DFT results

Task: estimate the r2SCAN meta-GGA result for Zr3Ta2SiB8 (P-6m2).
Answer: formation energy -0.90 eV/atom

Q: What does r2SCAN+rVV10 give for Cd3Te2Se (Cc)?
A: The formation energy is -0.58 eV/atom.

Task: estimate the r2SCAN meta-GGA result for BiInHf2O8 (P2).
Answer: formation energy -2.52 eV/atom

Task: estimate the r2SCAN meta-GGA result for TaRe2Si (Fm-3m).
Answer: formation energy -0.27 eV/atom

Q: What does r2SCAN meta-GGA give for Ti2Ni8IrPtAl4 (P4/mmm)?
A: The formation energy is -0.63 eV/atom.

Task: estimate the r2SCAN meta-GGA result for Nb2SiS (Pmm2).
Answer: formation energy -0.78 eV/atom

Q: What does r2SCAN meta-GGA give for ScZrTiOs3 (Amm2)?
A: The formation energy is -0.61 eV/atom.

Q: What does r2SCAN meta-GGA give for Ti4GaC5 (P3m1)?
A: The formation energy is -0.48 eV/atom.

Q: What does r2SCAN+rVV10 give for LaSc26Bi13 (P4mm)?
A: The formation energy is -0.64 eV/atom.

Q: What does r2SCAN meta-GGA give for HfNF (Imma)?
A: The formation energy is -2.54 eV/atom.

Task: estimate the r2SCAN meta-GGA result for Ta3W (Immm).
Answer: formation energy -0.06 eV/atom

Q: What does r2SCAN meta-GGA give for TlInO2(OH)2 (Pm)?
A: The formation energy is -1.23 eV/atom.

Q: What does r2SCAN meta-GGA give for NaBeAs (P63/mmc)?
A: The formation energy is -0.53 eV/atom.

Q: What does r2SCAN meta-GGA give for LaBN2 (R-3c)?
A: The formation energy is -1.55 eV/atom.

Q: What does r2SCAN meta-GGA give for CsK2YNb2O8 (P-3m1)?
A: The formation energy is -2.85 eV/atom.

Q: What does r2SCAN meta-GGA give for Hf6AgAu (P4/mmm)?
A: The formation energy is -0.17 eV/atom.